DFT results

With PET-MAD-S 1.6+D3(BJ) (machine-learned potential), we obtain for Al7As3Sb4 (space group #160) a bulk modulus of 59 GPa. With EAM (force field), we obtain for Ta4MoW (space group Cmmm) a bulk modulus of 219 GPa.